Computed values

gas-phase reaction YF3 → YF2 + F
functional: PBE0-D3(BJ)
d(Y-F) to the leaving ligand in the reactant: 1.991 Å
cumulative Wiberg-Mayer bond order of the leaving ligand to the remaining fragment: 0.75
relaxed bond stiffness (inverse compliance) of the bond being cleaved: 302 N/m
sum of Bader atomic charges over the leaving ligand in the reactant: -0.78 e
De to unrelaxed fragments: 637 kJ/mol

gas-phase reaction YCp2F → YCp2 + F
functional: PBE0-D3(BJ)
d(Y-F) to the leaving ligand in the reactant: 2.009 Å
cumulative Wiberg-Mayer bond order of the leaving ligand to the remaining fragment: 0.76
relaxed bond stiffness (inverse compliance) of the bond being cleaved: 271 N/m
sum of Bader atomic charges over the leaving ligand in the reactant: -0.79 e
De to unrelaxed fragments: 651 kJ/mol